[GGA-PBEsol] rhombohedral Cd2Cs2Br3F3 in R-3m: density = 5.217 g/cm³, mean distance to the nearest neighbour = 2.679 Å, lattice constant a = 7.094 Å, lattice constant c = 17.25 Å, mean distance from the F site to its 2 nearest neighbours = 2.295 Å
[GGA-PBE] WMoN2 in P63/mmc: density = 12.57 g/cm³, mean distance to the nearest neighbour = 2.176 Å
[GGA-PBEsol] cubic RhFe3N in Pm-3m: density = 8.775 g/cm³, mean distance to the nearest neighbour = 2.044 Å, lattice constant a = 3.776 Å, mean distance from the Rh site to its 12 nearest neighbours = 2.670 Å
[r²SCAN] trigonal Al2ScLaO6 in P-3m1: density = 4.680 g/cm³, mean distance to the nearest neighbour = 1.930 Å, lattice constant a = 3.451 Å, lattice constant c = 11.48 Å, mean distance from the Sc site to its 6 nearest neighbours = 2.182 Å
[GGA-PBE] tetragonal ordered Sc0.5Al0.5N in P4/mmm: density = 4.066 g/cm³, mean distance to the nearest neighbour = 2.166 Å, lattice constant a = 3.063 Å, lattice constant c = 4.352 Å, mean distance from the Al site to its 6 nearest neighbours = 2.169 Å
[GGA-PBEsol] LuMn4Al8 in I4/mmm: density = 5.526 g/cm³, mean distance to the nearest neighbour = 2.550 Å, lattice constant a = 8.674 Å, lattice constant c = 4.877 Å, mean distance from the Lu site to its 20 nearest neighbours = 3.142 Å
[GGA-PBEsol] AlGaPN in Pm: density = 3.942 g/cm³, mean distance to the nearest neighbour = 2.029 Å, lattice constant a = 4.806 Å, lattice constant b = 3.479 Å, lattice constant c = 7.140 Å, β of the conventional cell = 90.26 °
[DFT-LDA] monoclinic MoGeSi in Cm: density = 7.847 g/cm³, mean distance to the nearest neighbour = 2.589 Å, lattice constant a = 12.13 Å, lattice constant b = 4.571 Å, lattice constant c = 4.588 Å, β of the conventional cell = 101.2 °
[GGA-PBEsol] hexagonal PtCo4Ge in P-6m2: density = 11.62 g/cm³, mean distance to the nearest neighbour = 2.386 Å, lattice constant a = 4.072 Å, lattice constant c = 5.012 Å, mean distance from the Pt site to its 11 nearest neighbours = 2.543 Å
[GGA-PBE] TiRuO3 in R3c: density = 6.286 g/cm³, mean distance to the nearest neighbour = 1.981 Å, lattice constant a = 4.875 Å, lattice constant c = 15.17 Å, mean distance from the Ru site to its 6 nearest neighbours = 2.074 Å
[GGA-PBE] MgHgO2 in P3m1: density = 7.104 g/cm³, mean distance to the nearest neighbour = 2.078 Å, lattice constant a = 3.429 Å, lattice constant c = 23.59 Å, mean distance from the Hg site to its 4 nearest neighbours = 2.274 Å
[GGA-PBE] CdHg4Se5 in I-4m2: density = 7.112 g/cm³, mean distance to the nearest neighbour = 2.705 Å, lattice constant a = 4.430 Å, lattice constant c = 31.17 Å, mean distance from the Se site to its 4 nearest neighbours = 2.708 Å